Computed values

crystal & symmetry & method & remark & result \\
\hline
Cu$_{7}$Pt$_{4}$ & No. 2 & r2SCAN meta-GGA & - & atomic volume 13.1 Å3/atom \\
Pt$_{6}$TiMg & No. 123 & r2SCAN meta-GGA & metallic, and in good metals electrons carry most of the heat & electronic heat conductivity λ$_{e}$ at room temperature by the Wiedemann–Franz–Lorenz law 39 W/m-K; Pugh ratio (K/G) 2.22; longitudinal wave speed c$_{L}$ 4.64 km s⁻¹; shear wave velocity 2.46 km s⁻¹; Debye sound velocity v$_{D}$ 2.75 km s⁻¹; θ$_{D}$ 332 K; amorphous limit of the lattice thermal conductivity 0.87 W/m-K \\